Computed values

| compound | space group | case | measured | functional | remark | result |
|---|---|---|---|---|---|---|
| SnAl2Se | I-42d | - | - | HSE06 | - | computed least direct gap 1.63 eV; computed band gap with spin-orbit coupling 1.53 eV |
| Ti6ON2 | Pnnm | - | - | r2SCAN | - | bulk modulus 205 GPa |
| Ga2CoSe4 | P-3m1 | - | - | r2SCAN+rVV10 | the magnetic order is undecided | largest atomic moment 1.14 μB; magnetisation 0.08 T; size of the spin polarisation at Fermi level 100 %; lead of parallel spins over the best other order 0.0 meV per magnetic atom |
| rutile GeO2 | P42/mnm | - | density = 6.239 g/cm³ (tetragonal, 298 K), cohesive energy = 4.9919 eV per atom (tetragonal, 0 K) | r2SCAN+rVV10 | - | density 6.26 g/cm³; energy above competing phases -526 meV/atom; cohesive energy 5.16 eV/atom |
| WTa8 | I4/mmm | - | - | PBEsol | - | density 17.31 g/cm³; energy above competing phases 5 meV/atom; states at Fermi level 1.13 per eV per atom |
| Al5C3N | P63mc | - | - | r2SCAN+rVV10 | - | shear modulus 124 GPa; Young's modulus 301 GPa |
| MnZnCl4 | Cmcm | - | - | r2SCAN+U+rVV10 | - | computed least direct gap 4.04 eV |
| Cu2MgSiTe3S | Cm | - | - | HSE06 | - | magnetic moment 0.00 μB/atom |
| LuMgGaS4 | Imma | - | - | r2SCAN | - | shear modulus 27 GPa; Young's modulus 72 GPa |
| AgCa2Ge2 | C2/m | - | - | HSE06 | - | computed band gap 0.00 eV |
| FeTi3As2 | Pmc21 | - | - | r2SCAN | - | density 6.42 g/cm³; energy above competing phases 38 meV/atom; cohesive energy 4.89 eV/atom; states at Fermi level 0.49 per eV per atom |
| GaY6Se5 | C2/m | - | - | r2SCAN+rVV10 | - | shear modulus 48 GPa; Young's modulus 120 GPa |
| Hf2BN | Cmcm | Ge at infinite dilution | - | r2SCAN | - | heat of solution of Ge on N's site 1.45 eV; heat of solution of Ge on N's site at saturation 3.27 eV; change of volume by one atom of Ge on N's site 17.1 Å³ |
| NiCoSi4 | P4/mmm | V at infinite dilution | - | r2SCAN | - | heat of solution of V on Co's site 1.39 eV; heat of solution of V on Co's site at saturation 2.78 eV; change of volume by one atom of V on Co's site 10.8 Å³ |
| Sn2SeBr2 | R-3m | - | - | HSE06 | - | computed least direct gap 1.24 eV; computed band gap with spin-orbit coupling 1.17 eV |
| SrMg3Ga2 | C2/m | (311) surface | - | r2SCAN | - | surface energy 0.78 J/m2 |